Computed values

Within PBE+rVV10L, triclinic Ru7CoGe4Si4 (space group P1, no. 1) (far configuration) is found to have a total spin moment per cell of 2.002 μ_B and a largest local spin magnetic moment μ_spin of 0.799 μ_B.
Within PBE+D3(BJ), trigonal VWS3Se (space group P3m1, no. 156) is found to have a length of lattice vector a of 3.182 Å and a lattice parameter c of 11.97 Å.
Sb2Te3 (space group Pnma) was studied in PBE+D3(BJ), where its CBM effective mass equals 0.20 m_e.
An ultrathin sheet of hexagonal In2SbI (space group P63mc, no. 186) (1 ML) was studied in r²SCAN, where its theoretical Eg equals 0.95 eV.
A (110)-cut slab of InSb (≈9 Å thick, Sb → As substitution at the outermost Sb sites) was studied in PBE+D2, where its CBM depth below vacuum equals 4.15 eV.
A Ga-on-Si substitution (Ga_Si) in rhombohedral ordered Ge1.5Si1.5N4 (space group R3, no. 146) (substituted fraction x = 1/6) was studied in PBE, where its total spin moment per cell equals 0.999 μ_B and its largest local spin magnetic moment μ_spin equals 0.098 μ_B.
TaWSe4 (space group C2/m) was studied in LDA (remark: doubtful: it includes the strain energy of another functional's geometry), where its formation energy from the elements equals -0.66 eV per atom.
Within PBE, the (111) surface of cubic Al (space group Fm-3m, no. 225) (16.2 Å thick layer) is found to have an E_surf of 0.89 J/m2. In experiments on Al (Fm-3m), the mean surface energy is 1.14 J/m² (in ultra high vacuum or helium).
Within MACE-MPA-0 (machine-learned potential), Ge3Sn3N8 (space group Pm) is found to have a GH of 43.78 GPa, a modulus of elasticity (Hill average) of 119.4 GPa, a highest phonon frequency at q = 0 for the cell used in the calculation of 768.2 cm⁻¹, a Poisson's ratio νH in the Hill approximation of 0.364, a Vickers hardness predicted by an empirical model of 6.610 GPa and a longitudinal sound speed in the polycrystalline material of 6.103 km/s.
Within r²SCAN, orthorhombic AuKS (space group Cmcm, no. 63) is found to have a theoretical Eg of 2.44 eV.
The (110) surface of cubic NiRb2F6 (space group Fm-3m, no. 225) (11.9 Å thick layer) was studied in PBEsol, where its ionization potential (IP) equals 7.71 eV.
Within r²SCAN, a Se-on-Cl substitution (Se_Cl) in orthorhombic TlCl (space group Cmcm, no. 63) (substituted fraction x = 1/12) is found to have a length of lattice vector a of 4.223 Å, a unit cell dimension b of 12.19 Å, a lattice parameter c of 4.748 Å, an average distance from the impurity site to the 5 nearest atoms of 3.123 Å and a relative change in mean atomic volume of -0.164 %.